Simulation summary

compound, space group, system, method, remark, Ta 4f BE shift referenced to the tantalum-on-hafnium defect with charge +1 [eV]
HfZrO4, Pc, "N on O's site next to Ta on Hf's site, polar orthorhombic phase, Hf and Zr in alternate (001) planes, charge -2, on the O site with 2 Hf at 2.13 to 2.25 Å and 2 Zr at 2.13 to 2.26 Å, atom: Ta with 1 N at 1.98 Å and 5 O at 2.06 to 2.23 Å, part of the defect", PBEsol ΔSCF on r2SCAN geometries, "such values missed their lab check, which had only other elements; the frozen core may make Ta's shifts 10 to 20% too large", -2.60